Calculated properties

According to DFT-r2SCAN, a Ga atom (bonded to 5 O; to 4 O without the defect; 2.37 Å from the defect) at interstitial H (charge -1; as a hydroxyl; nearest metals Ga at 2.4 Å, In at 2.7 Å, Ga at 2.7 Å, In at 2.9 Å and Ga at 3.2 Å) in non-crystalline InGaZnO4 formed by cooling at 3 kelvin per picosecond (remark: such values missed their lab check; a learned potential made the glass; it may ionize in a larger cell; metals trap two of the electrons, and in HSE06 such forms are almost never as stable as charge +1) has a quadrupole coupling C_Q of ⁷¹Ga of 20.6 MHz and a field-gradient asymmetry η of 0.85.

According to DFT-r2SCAN, a substitutional Be impurity at the Sc site in L12 scandium trialuminide (Pm-3m) (remark: not checked against measurements) has a lowest principal value of the elastic dipole (positive if it expands the crystal) of -3.4 eV, a middle principal value of the elastic dipole (positive if it expands the crystal) of -3.4 eV and a highest principal value of the elastic dipole (positive if it expands the crystal) of -3.1 eV.

At the ωB97M-V/SMD//B3LYP-D4 level, the formation of Si(CH3)(ONH2)(OSiH3)2 and SiH3(OH) from Si(CH3)(OSiH3)3 and NH2OH in aqueous solution (pure water as a continuum only, non-dissociated solutes at 1 mol/L) (remark: checked against only a few measurements) shows a Gibbs energy of reaction at 25 °C of 15.4 kJ/mol and an electronic energy of reaction of 13.7 kJ/mol.

At the ωB97X-D3(BJ) level, the gas-phase reaction Al(CH3CH(CH3)O)(CH3)2 + Si(NH2)4 → Al(CH3CH(CH3)O)(CH3)(NH2) + Si(CH3)(NH2)3 (second reactant: a molecular model of an amino group; surface modeled: silicon nitride) shows a Al-C distance (reacting bond in the first reactant) of 1.95 Å, a Al-C Mayer bond order (reacting bond in the first reactant) of 1.08, a Hirshfeld charge on the Al in the first reactant of 0.61 e, a Si-N distance (reacting bond in the second reactant) of 1.72 Å, a Si-N Mayer bond order (reacting bond in the second reactant) of 1.18 and a Hirshfeld charge on the Si in the second reactant of 0.46 e.

According to r2SCAN-D4//ωB97X-D3(BJ), ion-pair production in the gas phase (e + SiFBr2 → SiBr2⁺ + F⁻ + e) (remark: not checked against measurements) has a thermochemical threshold energy at 0 K of 10.58 eV.

According to DFT-PBEsol, wurtzite ZnO with Be on 8.33% of the cation sites ((0001) film at 0% biaxial strain, one quasi-random Zn44Be4O48 cell) (remark: not checked against measurements) has an electromechanical coupling kt² of 6.4 %.

At the PBEsol on r2SCAN geometries level, Na on Ta's site in amorphous Ta2N (mean over sites) (remark: not checked against measurements; a learned potential made the glass; only 1 site gave a value; sites were chosen for an easy hop of the host's atom) shows a binding energy to a neighbouring Ta vacancy (positive if they attract) of 1.77 eV.

At the ωB97M-V//ωB97X-D3(BJ) level, SiH2I2 + CH3OH → SiH2IOCH3 + HI (gas-phase protonolysis) shows a reaction enthalpy at 298 K of -30.9 kJ/mol, a Gibbs energy of reaction at 100 °C and 1 bar of -28.3 kJ/mol, a Gibbs energy of reaction at 200 °C and 1 bar of -27.5 kJ/mol, a Gibbs energy of reaction at 300 °C and 1 bar of -26.8 kJ/mol and a Gibbs energy of reaction at 400 °C and 1 bar of -26.1 kJ/mol.